DFT results

Al5 As9 Be2 Si2 (#21), Si-site Ga; derived from HSE06, and from a hydrogen-like model (on r²SCAN's band mass), and from the study of a defect (r²SCAN, against HSE06's band edges); defect formation energy of ionised gallium at the valence band edge: 0.65 eV